Task: estimate the r2SCAN+rVV10 result for the reaction imidazole → N2C3H3* + H* (by N-H scission) on amorphous Al₂O₃ surface with an OH density of 7.2 nm⁻² (surface cell area 1.11 nm²) (remark: one patch of a glass that a learned potential made; the slab has a lower form).
Answer: transition-state Bader charge of the reacting Al atom 2.58 e, transition-state Bader charge of the reacting O atom -1.32 e and transition-state Bader charge of the reacting H atom 0.63 e